{"formula": "33R-SiC", "case": "-1.5% (0001) biaxial strain", "xc": "r²SCAN", "perpendicular strain ε⊥ along the (0001) normal [%]": 0.278}
{"formula": "La3Y3Hg3Mg2Al", "sg": "Imm2", "xc": "r²SCAN", "volumetric mass density [g/cc]": 6.727, "⟨dNN⟩ [Å]": 3.195, "cell parameter a [Å]": 5.344, "unit-cell parameter b [Å]": 16.52, "unit-cell parameter c [Å]": 7.609, "average nearest-neighbor distance at the 14-coordinate Hg site [Å]": 3.550}